First-principles data

Formula, Case, Theory, Remark, Shortest bond from adsorbate N to surface Ti [Å], Shortest bond from adsorbate N to surface O [Å]
"atomic N adsorbed on fluorinated anatase TiO2(001), with 4.7 terminal F per nm²", adsorbate loading of 0.78 per nm², r2SCAN+rVV10, the real surface's reconstruction is left out; a bond of the surface opens, 1.99, 1.30